DFT results

(111) face of bare aluminum, ordered monolayer of the sulfonic acid C8H18O3S (R-SO3H → RSO3* + ½ H2, R = octyl), grafting density 4.84 molecules/nm², 1 per simulation cell
functional: rev-vdW-DF2
remark: not checked against measurements; a thicker slab binds a little more weakly
reaction energy per molecule relative to the uncoated surface and gas-phase molecules (negative = favorable): -2.60 eV
area-normalised energy of reaction between the uncoated substrate and the vapour (negative when exothermic): -12.6 eV/nm²